Simulation summary

Formula; Symmetry; Case; Method; Remark; Result
TiRh4Al5; P4/mmm; -; HSE06; -; density of states within about 0.2 eV of the Fermi level 0.241 states/eV per atom
Hf1 Mo1 O8 V2; Cmm2; -; HSE06; doubtful; theoretical band gap 0.7 eV
Al2 Ga1 In1 Se3 Te1; Pm; -; SCAN+rVV10; -; theoretical band gap 1.0 eV
Ga2 Ru1 Sc4 Zn1; R-3m; (10-10)-oriented surface, t_film = 5.3 Å; PBEsol+DMFT; -; theoretical band gap 0.0 eV
Co1 Mo1 Rh1 Ta1; Fmmm; -; r2SCAN; -; "density of states within about 0.4 eV of the Fermi level 0.799 states/eV per atom; shear modulus (Hill average) 79.60 GPa; Young's modulus (Hill average) 216.9 GPa; highest zone-centre vibration of the computed cell 257.8 cm⁻¹; energy of mixing from Mo2RhCo and Ta2RhCo in the Pmmm structure -14.55 meV/atom; Poisson's ratio (Hill average) 0.362"
Rh4Ni; R-3m; (10-11) surface, 9.2 Å film; r2SCAN; -; magnetic moment 0.4 μB per atom
Sc1 Zr8; -; (001) film, thickness of about 9 Å, with substitution of the outermost Sc by Hf; r2SCAN; -; work function 3.8 eV
Mn8 Mo1 V6 W1; Fmmm; -; PET-OMat-S (machine-learned potential); -; bulk modulus 227 GPa